DFT results

According to HSE06 + spin-orbit coupling, p-type conduction in tin niobate (space group C2/c) has a thermopower S with 1e+18 carriers/cm³ at 900 K of 670 uV/K, a thermopower S with 1e+19 carriers/cm³ at 900 K of 472 uV/K, a thermopower S with 1e+20 carriers/cm³ at 900 K of 276 uV/K and a thermopower S with 1e+21 carriers/cm³ at 900 K of 99 uV/K.
According to r²SCAN + spin-orbit coupling, CB electrons in AlGaCu2O4 (space group P-3m1) has a thermopower S with 1e+18 carriers/cm³ at 900 K of -568 uV/K, a thermopower S with 1e+19 carriers/cm³ at 900 K of -371 uV/K, a thermopower S with 1e+20 carriers/cm³ at 900 K of -184 uV/K and a thermopower S with 1e+21 carriers/cm³ at 900 K of -47 uV/K.
At the HSE06 + spin-orbit coupling level, CB electrons in magnesium orthostannate (space group Pbam) shows a thermopower S with 1e+18 carriers/cm³ at 900 K of -494 uV/K, a thermopower S with 1e+19 carriers/cm³ at 900 K of -298 uV/K and a thermopower S with 1e+20 carriers/cm³ at 900 K of -125 uV/K.
At the HSE06 + spin-orbit coupling level, CB electrons in Pd2Y3Si3 (space group Cmcm) shows a thermopower S with 1e+18 carriers/cm³ at 900 K of 11 uV/K, a thermopower S with 1e+19 carriers/cm³ at 900 K of 11 uV/K, a thermopower S with 1e+20 carriers/cm³ at 900 K of 11 uV/K and a thermopower S with 1e+21 carriers/cm³ at 900 K of 11 uV/K.
At the HSE06 + spin-orbit coupling level, CB electrons in PtP2S6 (space group C2) shows a thermopower S with 1e+18 carriers/cm³ at 900 K of -771 uV/K, a thermopower S with 1e+19 carriers/cm³ at 900 K of -573 uV/K, a thermopower S with 1e+20 carriers/cm³ at 900 K of -375 uV/K and a thermopower S with 1e+21 carriers/cm³ at 900 K of -181 uV/K.
At the r²SCAN + spin-orbit coupling level, p-type conduction in strontium pyrotantalate (space group Fd-3m) shows a thermopower S with 1e+18 carriers/cm³ at 900 K of 799 uV/K, a thermopower S with 1e+19 carriers/cm³ at 900 K of 601 uV/K, a thermopower S with 1e+20 carriers/cm³ at 900 K of 403 uV/K and a thermopower S with 1e+21 carriers/cm³ at 900 K of 207 uV/K.
According to r²SCAN + spin-orbit coupling, p-type conduction in dolomite-type MgSnB2O6 has a thermopower S with 1e+18 carriers/cm³ at 900 K of 902 uV/K, a thermopower S with 1e+19 carriers/cm³ at 900 K of 703 uV/K, a thermopower S with 1e+20 carriers/cm³ at 900 K of 505 uV/K and a thermopower S with 1e+21 carriers/cm³ at 900 K of 306 uV/K.
According to HSE06 + spin-orbit coupling, p-type conduction in GaCd2AgS4 (space group I-42m) has a thermopower S with 1e+18 carriers/cm³ at 900 K of 782 uV/K, a thermopower S with 1e+19 carriers/cm³ at 900 K of 584 uV/K, a thermopower S with 1e+20 carriers/cm³ at 900 K of 387 uV/K and a thermopower S with 1e+21 carriers/cm³ at 900 K of 200 uV/K.